Task: estimate the PBEsol on HSE06 geometries result for C_O in bixbyite In2O3 (Ia-3, No. 206) (charge +3, spin 1/2, about C1 symmetry, nucleus: In with 5 O at 2.11 to 2.18 Å, 3.32 Å from the atom with the most spin) (remark: this charge is never the stable one).
Answer: C_Q(¹¹⁵In) 149 MHz and site spin magnetisation (Voronoi-cell integration) 0.102 electrons

Q: What does rev-vdW-DF2//r2SCAN+rVV10 give for the etch step (*Si)SiH3 → *SiH + SiH2(g) (SiH2 leaving; once the site has reacted with 2 H2) on Si0.5Ge0.5(100)-(2×1):H (one H per dimer atom) (the Si atom with initial neighbours H 1.48 Å, H 1.48 Å, H 1.49 Å, Si 2.35 Å, cleaving both its 1.48 Å and its 2.35 Å bond, 1.22 nm² slab cell) (remark: r2SCAN+rVV10 missed its lab check on desorption; may include the relief of strain in an etched pit; one random arrangement of the alloy)?
A: The reaction energy to separated products is 2.56 eV.

Q: What does r2SCAN meta-GGA give for C on O's site next to Si on Hf's site in monoclinic HfO2 (P21/c) (on the O site with 3 Hf neighbours at a mean 2.08 Å, net spin 1 μB at charge +3 and 0 μB at charge +2) (remark: it has rearranged away from the named sites; such energies were too low in their lab check)?
A: The vertical emission energy for radiative capture of an electron by the defect in charge state +3 is 1.38 eV and the vertical defect-to-conduction-band transition energy, initial charge +2 is 4.07 eV.

Task: estimate the PBEsol on HSE06 geometries result for Fe_La in hexagonal La2O3 (charge +1, spin 3, about Cs symmetry, nucleus: Fe with 4 O at 1.90 to 1.92 Å, part of the defect and with the most spin) (remark: not a gapped ground state in this method).
Answer: site spin magnetisation (Voronoi-cell integration) 3.908 electrons

Q: What does rev-vdW-DF2 give for CH3CHOH on EtCp-precovered Rh(111) (1.9 EtCp/nm²) (slab area 1.57 × 10⁻¹⁴ cm² per cell)?
A: The sum of net atomic Bader charges over the adsorbate is -0.14 e, the adsorption-induced work function shift Δφ is 0.00 eV and the harmonic ν_max of the adsorbate is 3407 cm⁻¹.

Q: What does LC-ωPBE-D3(BJ)/SMD//B3LYP-D4 give for the aqueous cleavage of the Ga-O bond of Ga(OH)2(H2O)-OSn(OH)3 (a cluster model of an oxide of In, Ga, Zn or Sn, such as IGZO or ITO) by HF with H3O⁺ (with 3 extra waters treated explicitly, 1 mol L⁻¹ preassembled etchant, metal first coordinates the incoming group) (remark: this method missed its lab check; includes the metal's uptake of water; the metal may hold too few waters; forms with a further bridge, which can be much lower, were left out)?
A: The G_rel of the reactant complex (RC) at 25 °C, with the infinitely separated reactants set to zero is -98.2 kJ mol⁻¹, the relative Gibbs free energy of TS1 (Ga-F bond forming and 2 H transfers, 25 °C, separated reactants set to zero) is -71.8 kJ mol⁻¹, the relative Gibbs energy ΔG of the intermediate (bond uncleaved, incoming non-water group bound to the metal, 25 °C, separated reactants as zero) is -120.8 kJ mol⁻¹, the ΔG_TS2 (Ga-O breaking + H transfer, T = 25 °C, relative to the free reactants) is -70.9 kJ mol⁻¹ and the relative Gibbs energy of the post-reaction complex (25 °C, separated reactants as zero) is -106.1 kJ mol⁻¹.

Task: estimate the r2SCAN+rVV10//rev-vdW-DF2 result for RuCp2 adsorbed on Al-terminated RuAl(100) precovered with 2.5 (Cp) per nm² (slab area 1.61 × 10⁻¹⁴ cm² per cell) (remark: the same calculation in rev-vdW-DF2 missed its lab check on clean surfaces).
Answer: E_ads (negative if bound) -0.71 eV and change in adsorption energy relative to the clean surface (positive = weaker binding) -0.12 eV

Q: What does harmonic transition-state theory on r2SCAN+rVV10//rev-vdW-DF2 give for the reaction RuF* → Ru* + F* on Ru/Si-terminated CsCl-type RuSi(110) precovered with 4.1 F per nm² (slab area 0.97 × 10⁻¹⁴ cm² per cell) (remark: the same calculation in rev-vdW-DF2 missed its lab check on clean surfaces' barriers; the surface itself rearranges)?
A: The log10 of the forward rate coefficient in s⁻¹ at 200 °C is 1.5, the log10 of the forward rate coefficient in s⁻¹ at 300 °C is 3.4, the log10 of the forward rate coefficient in s⁻¹ at 400 °C is 4.7 and the log10 of the reverse rate constant in s⁻¹ at 300 °C, per site at unit coverages is 7.1.

Task: estimate the ωB97M-V//ωB97X-D3(BJ) result for the gas-phase dissociation Nb(iPr)F4⁻ → Nb(iPr)F3⁻ (rearranged) + F (remark: not checked against measurements; a ground state's spin is unsure).
Answer: D(0 K) 5.98 eV

Task: estimate the GGA-PBEsol result for the band of the symmetric N-C stretch of CH3 bonded to N (2 modes per cell) at the reacting site before the step O-Hf(C5H5)(NMe2)2* → O-HfH(C5H5)(NMe2)* + MeN=CH2 (earlier: HfCp(NMe2)3 binds at O-H and loses NMe2 as HNMe2) on OH-terminated α-cristobalite SiO2(101) with 4.9 single Si-OH groups per nm² (computational cell 1.6 nm² in area) (remark: not checked against measurements; rough, from few k-points).
Answer: infrared intensity per cell, sum of the two in-plane polarizations 100 km/mol

Task: estimate the PBEsol + Landauer transport result for silicon at the Σ3 (111) coherent twin boundary with a [1-10] tilt axis in fcc aluminum (on Al sites, solute coverage 2.89 atoms/nm²) (remark: the same calculation in r2SCAN missed its lab check on pure metals' clean boundaries; the solute hardly binds there; the solute's site lies off the boundary plane; may not be converged).
Answer: added area-specific resistance vs. the undoped boundary 0.063 fΩ m², specific resistance (resistance × area) 0.195 fΩ m², average reflection probability R 22.3 % and Landauer conductance per unit area 1.144 ×10¹⁵ S/m²

Task: estimate the RPBE result for a Si dangling bond (backed by three Si, a centre of the Pb family) near the interface of SiO2/Si(001) (model 2) (1.1 Å into the Si from interface 1, total charge 0, reaction: Si-H → bare Si + H in a nearby bond) (remark: one path at one site in one model; the same calculation in HSE06 missed its lab check).
Answer: barrier for the forward reaction 2.43 eV, E_TS − E_FS 0.61 eV and energy change of the reaction (products minus reactants) 1.82 eV

Q: What does HSE06 on r2SCAN geometries give for an In atom (bonded to 6 O at 2.11 to 2.44 Å) in In-Ga-O in the amorphous phase (In:Ga at. ratio 1:1) (defect-free, melt-quenched sample 7) (remark: such values missed their lab check, which had only other elements; a learned potential made the glass)?
A: The ¹¹⁵In nuclear quadrupole coupling constant (C_Q) is 223 MHz.

Task: estimate the r2SCAN+rVV10 result for SiHMe3 adsorbed on bare θ-TaN(0001), ending in Ta (coverage 1.12 per nm², intact) (remark: the surface is metastable, as it has a lower form; at best metastable, as a reacted form is lower in r2SCAN+rVV10).
Answer: shortest adsorbate–surface H–Ta distance 2.05 Å, largest Si-H bond length change upon adsorption 0.151 Å and largest C-H bond length change upon adsorption 0.016 Å

Task: estimate the r2SCAN meta-GGA result for a free-standing 0.78 nm thick (10-10) film of Cu2Al3 (P-3m1) (7 atomic layers, both faces Al-terminated).
Answer: relaxed interlayer distance between layers 1 and 2 from the top 1.180 Å, relaxed interlayer distance between layers 2 and 3 from the top 1.237 Å and relaxed interlayer distance between layers 3 and 4 from the top 1.210 Å

Q: What does HSE06 (relaxed in HSE06) give for an O vacancy holding one H in amorphous In-Si oxide (In:Si = 14:1) (mean over sites) (remark: a learned potential made the glass; not checked against measurements; only 6 of 12 sites gave a value)?
A: The H incorporation energy per atom in the vacancy, referenced to H2 gas, charge 0 when empty and +1 when filled, Fermi level at the CBM (negative is favorable) is -0.52 eV.